First-principles data

Calculations on Ga2BSbP2 (P1, No. 1) with r²SCAN (remark: doubtful: it includes the strain energy of another functional's geometry) yield an energy of mixing from Ga2BP3 and Ga2BSb3 in the Cc structure of 73.71 meV/atom.
With HSEsol, we obtain for Ga4B2Sb5P (P1, No. 1) (remark: doubtful: it includes the strain energy of another functional's geometry) an energy of mixing from Ga2BP3 and Ga2BSb3 in the Cc structure of 46.04 meV/atom.
With DFT-LDA, we obtain for Ga4B2Sb3P3 (P1) an energy of mixing from Ga2BP3 and Ga2BSb3 in the Cc structure of 80.17 meV/atom.